Computed values

monoclinic V₁₁CrB₈ (P2/m) | DFT-PBE | formation energy from the elements: -0.72 eV atom⁻¹
trigonal AuCrTe₂ (P-3m1) | rSCAN (remark: doubtful: it includes the strain energy of another functional's geometry) | formation energy from the elements: -0.13 eV atom⁻¹
beta-Ge3N4 (P63/m) | DFT-PBE (remark: doubtful: it includes the strain energy of another functional's geometry) | formation energy from the elements: -0.02 eV atom⁻¹; vs expt.: Ge3N4 (phase not stated): formation enthalpy -67 kJ/mol (298 K)
trigonal W₂Zr₂Se₇Te (P3m1) | rev-vdW-DF2 | formation energy from the elements: -0.76 eV atom⁻¹
orthorhombic Hf₂CSi (Pmmn) | DFT-PBE | formation energy from the elements: -0.65 eV atom⁻¹
tetragonal Ba₃SnTi₂O₉ (P4/mmm) | DFT-r2SCAN (remark: doubtful: it includes the strain energy of another functional's geometry) | formation energy from the elements: -3.09 eV atom⁻¹
RePdAgIn (F-43m) | DFT-PBEsol | formation energy from the elements: 0.52 eV atom⁻¹
CaHgGeSe3 (P-6) | DFT-PBE | formation energy from the elements: -0.58 eV atom⁻¹
orthorhombic Cs₂Sn₂Cl₃Br₃ (Pmm2) | optB88-vdW (remark: doubtful: it includes the strain energy of another functional's geometry) | formation energy from the elements: -1.60 eV atom⁻¹
rhombohedral GaAlO₃ (R-3c) | MACE-MPA-0+D3(BJ) (machine-learned potential) | formation energy from the elements: -2.58 eV atom⁻¹
Cs2NbPAs (Immm) | SevenNet-l3i5 (machine-learned potential) (remark: doubtful: it relaxed to a cell whose proportions differ from the given one's by over 8%) | formation energy from the elements: -0.17 eV atom⁻¹
hexagonal CuZnO₂ (P-6m2) | DFT-PBEsol (remark: doubtful: it includes the strain energy of another functional's geometry) | formation energy from the elements: -0.90 eV atom⁻¹
TaAl12 (Im-3) | PET-OMat-S (machine-learned potential) | formation energy from the elements: -0.07 eV atom⁻¹
monoclinic SeS (selenium monosulfide) (C2), C2 site ordering, fraction of unlike pairs = 100% | r2SCAN+D3(BJ) (remark: doubtful: it includes the strain energy of another functional's geometry) | formation energy from the elements: 0.01 eV atom⁻¹
CSi7 (Pm) | WC (remark: doubtful: it includes the strain energy of another functional's geometry) | formation energy from the elements: 0.16 eV atom⁻¹
trigonal MoTaNbC₃ (P3m1) | MACE-MPA-0 (machine-learned potential) | formation energy from the elements: -0.35 eV atom⁻¹